Calculated properties

crystal  symmetry  method  ΔHf [eV per atom]
Mo3S4Se2  P-3m1  rVV10  -0.60